r2SCAN molecular dynamics run on (100) surface of TiN, initially bare, where 1.4 N per nm² are each replaced by 3 F, recoil ejection of TiF from the surface, outward normal recoil of the entire TiF group, E = 8.397 eV (4 Ti-N + 1 Ti-F bonds to the substrate, Ti depth 1.79 Å from the topmost atom), 0.71 nm² lateral cell, 0 K, 1 trajectory finished: surface-normal KE of TiF at 10.41 fs = 7.70 eV, surface-normal KE of TiF at 22.28 fs = 6.13 eV, surface-normal KE of TiF at 35.51 fs = 4.31 eV, surface-normal KE of TiF at 50.51 fs = 2.83 eV, surface-normal KE of TiF at 70.16 fs = 1.86 eV, surface-normal KE of TiF at 92.61 fs = 1.33 eV